First-principles data

According to rev-vdW-DF2, the band of the antisymmetric deformation of CH3 bonded to Al (2 modes per cell) at the reacting site after the step AlMe3 → AlMe2* + Me* on Ru(0001) covered by a quarter monolayer of hcp-hollow O in a (2×2) structure (1.0 nm² supercell) (remark: such values missed their lab check in r2SCAN+rVV10; the product may have lower forms) has an intensity-weighted average harmonic wavenumber of 1393 cm⁻¹.
At the r2SCAN+rVV10 level, the band of the antisymmetric deformation of CH3 bonded to Si (6 modes per cell) at the reacting site before the step O-SiMe3* + SiCl4 → O-SiCl3* + SiMe3Cl (earlier: SiMe3(NMe2) binds at O-H and loses NMe2 as HNMe2) on (101)-oriented alpha-cristobalite SiO2 with 4.9 Q3 Si-OH surface sites per nm² (1.6 nm² supercell) (remark: such values missed their lab check in r2SCAN+rVV10) shows an intensity-weighted average harmonic wavenumber of 1455 cm⁻¹ and a harmonic freq. (deuterated, H → D) of 1049 cm⁻¹.
According to rev-vdW-DF2, the band of the Si-H stretch of SiH bonded to Ge and two Si (one mode per cell) beside the reacting site before the step SiH4(g) → SiH3* + H* (at two bonded surface atoms (bare Ge and bare Ge)) on otherwise H-passivated (110) surface of Si (1.3 nm² supercell) has a ν̃_harm of 2049 cm⁻¹.
At the r2SCAN level, a nearest-neighbor C_O–Mg_Hf pair in o-hafnium dioxide (space group No. 29) (charge +4, at a 4-fold site of O, C1 symmetry, local vibrational mode: the 2nd highest of 4) (remark: its lab check passed, but had no case like this) shows a ν_harm of 1378 cm⁻¹ and a harmonic LVM frequency (defect carbon as ¹³C instead of ¹²C) of 1339 cm⁻¹.
According to r2SCAN+rVV10, the band of the N-H stretch of hydrogen-bonded NH2 bonded to Si (the lower in wavenumber of 2 such; one mode per cell) at the reacting site before the step N-H* + N-Hf(NH2)3* → (N)2Hf(NH2)2* + NH3 (earlier: HfCl4 binds at N-H and loses Cl as HCl, then NH3 replaces the grafted group's Cl with NH2, releasing HCl (three times)) on β-Si3N4(0001) with 6.0 NH2/nm² and 6.0 NH/nm² (1.5 nm² supercell) (remark: such values missed their lab check in r2SCAN+rVV10) has a ν̃_harm of 3229 cm⁻¹ and a harmonic freq. (deuterated, H → D) of 2354 cm⁻¹.
At the r2SCAN level, Li on Ga's site in wurtzite GaN (space group P63mc) (charge -2, C3v symmetry, local vibrational mode: the 4th highest of 7, in a phonon gap) (remark: its lab check passed, but had no case like this) shows a ν_harm of 503 cm⁻¹.
According to RPBE, a nearest-neighbor C_S–Se_S pair in molybdenite (molybdenum(IV) sulfide) (space group No. 194) (2H polytype, at the measured lattice, charge 0, C3v symmetry, local vibrational mode: the 3rd highest of 3, mostly of atoms other than the defect's C, 2-fold degenerate, in a phonon gap) (remark: its lab check passed, but had no case like this) has a ν_harm of 243 cm⁻¹.
According to PBEsol, the band of the O-H stretch of hydrogen-bonded OH bonded to Ga and In (one mode per cell) at the reacting site after the step O-H* + HfCl4 → O-HfCl3* + HCl on amorphous InGaZnO4 with 6.9 OH/nm² (1.2 nm² supercell) (remark: such values missed their lab check in r2SCAN+rVV10; one small patch, and a learned potential made the glass; the product may have lower forms) has a ν̃_harm of 2978 cm⁻¹.